Simulation summary

H-transfer step from adsorbed CHCHC to the Rh(211) surface, CHCHC* → CCHC* + H*
functional: harmonic transition-state theory on optB88-vdW//rev-vdW-DF2
remark: the same calculation in rev-vdW-DF2 missed its lab check on barriers
log10 of the forward rate constant in s⁻¹ (200 °C): 3.3
log10 of the forward rate constant in s⁻¹ (300 °C): 5.1
log10 of the forward rate constant in s⁻¹ (400 °C): 6.4
log10 of the backward rate constant in s⁻¹ (300 °C, per site at unit coverages): 7.5

the reaction Mo((CH3)3CN)2(N(CH3)2)2* → Mo((CH3)3CN)2(N(CH3)2)* + N(CH3)2* on Mo(110) precovered with 9.1 H per nm², 1.75 nm² cell
functional: harmonic transition-state theory on rev-vdW-DF2
remark: this method missed its lab check on clean surfaces' barriers; may be too fast, as any rise to the separated fragments isn't counted
log10 of the forward rate constant in s⁻¹ (200 °C): 5.9
log10 of the forward rate constant in s⁻¹ (300 °C): 7.2
log10 of the forward rate constant in s⁻¹ (400 °C): 8.1
log10 of the reaction probability per collision from the gas (300 °C, if the layer doesn't block it): 0.0

CHC* dissociation to C2* + H* on F/Ru(0001) with 11.8 F atoms/nm², supercell area of 1.02 nm²
functional: harmonic transition-state theory on RPBE//rev-vdW-DF2
remark: the layer rearranges into a higher form than its reference, and a lower one may exist
log10 of the forward rate constant in s⁻¹ (200 °C): -8.0
log10 of the forward rate constant in s⁻¹ (300 °C): -4.3
log10 of the forward rate constant in s⁻¹ (400 °C): -1.7
log10 of the backward rate constant in s⁻¹ (300 °C, per site at unit coverages): 11.0

Ir(CH2CHCH2)2(CH2CHCH)* fragmentation step giving Ir(CH2CHCH2)2* + CH2CHCH* on an Ir(111) slab
functional: harmonic transition-state theory on r2SCAN+rVV10//rev-vdW-DF2
remark: the same calculation in rev-vdW-DF2 missed its lab check on barriers
log10 of the forward rate constant in s⁻¹ (200 °C): 8.4
log10 of the forward rate constant in s⁻¹ (300 °C): 9.4
log10 of the forward rate constant in s⁻¹ (400 °C): 10.1
log10 of the backward rate constant in s⁻¹ (300 °C, per site at unit coverages): 3.0